{"formula": "Mn5Fe2Ni3", "sg": "P4/mmm", "xc": "GGA-PBEsol", "lattice constant a [Å]": 2.849, "lattice parameter c [Å]": 13.95, "crystal density [g/cm³]": 8.247, "mean nearest-neighbour distance [Å]": 2.442, "shortest interatomic distance d_min [Å]": 2.425}
{"formula": "scheelite SrWO4", "case": "point defect Hf_W, 25% Hf", "xc": "r²SCAN+rVV10", "total magnetization of the cell [μB]": 2}
{"formula": "ordered Zr0.5Ti0.5Te2", "sg": "P2/m", "case": "point defect Co_Ti, 1 in 4", "xc": "r²SCAN+rVV10", "density of states within about 0.4 eV of the Fermi energy [states/eV per atom]": 0.337}
{"formula": "ZrMn2B2", "sg": "I4/mmm", "case": "(100) surface, 10.1 Å film", "xc": "r²SCAN", "mean nearest-neighbour distance [Å]": 2.096, "film thickness (nucleus to nucleus) [Å]": 9.025, "shortest interatomic distance d_min [Å]": 1.659}
{"formula": "ScRh6As4", "sg": "P-6m2", "xc": "optPBE-vdW", "density of states within about 0.4 eV of the Fermi energy [states/eV per atom]": 0.546}
{"formula": "AcCN2F", "sg": "P2_1/m", "case": "(0 1 0)-oriented surface, 8.2 Å film", "xc": "HSE", "surface energy per unit area [J/m2]": 0.62}
{"formula": "CsRbK4O2Cl2", "sg": "P4/m", "xc": "r²SCAN", "electron effective mass m* [m0]": 0.42}
{"formula": "Ag2SnS2Se", "sg": "Cmc2_1", "xc": "r²SCAN", "E_f [eV/atom]": -0.32}
{"formula": "La4Bi2AsN2", "sg": "C2/m", "case": "point defect Sb_Bi, 1 in 6", "xc": "optPBE-vdW", "density of states within about 0.4 eV of the Fermi energy [states/eV per atom]": 0.347}
{"formula": "BiSbSe2Te", "sg": "R3m", "xc": "r²SCAN+D4", "remark": "doubtful: it includes the strain energy of another functional's geometry", "E_f [eV/atom]": -0.27}
{"formula": "Sc4CS3", "sg": "I4/mmm", "xc": "SevenNet-l3i5 (machine-learned potential)", "remark": "without LO-TO splitting", "highest phonon wavenumber at q = 0 (without LO–TO splitting) [cm⁻¹]": 526}
{"formula": "FeRuGa", "sg": "Pm", "xc": "HSE", "calculated energy band gap [eV]": 0.00}
{"formula": "FeRhS4", "sg": "P2_1/c", "case": "(0 1 0)-oriented surface, 8.2 Å film", "xc": "HSE", "calculated energy band gap [eV]": 0.00}
{"formula": "Sr2Ni4Ga3Sn", "sg": "C222", "case": "Pb substituting for Ga (4-fold site), 1 in 9", "xc": "r²SCAN", "density of states within about 0.4 eV of the Fermi energy [states/eV per atom]": 0.562}
{"formula": "LaCrCl5F", "sg": "I4mm", "xc": "HSE", "maximum atom-resolved spin moment [μB]": 2.619}
{"formula": "ordered W0.75Mo0.25", "sg": "P4/nmm", "xc": "r²SCAN+SOC", "density of states within about 0.2 eV of the Fermi energy [states/eV per atom]": 0.448}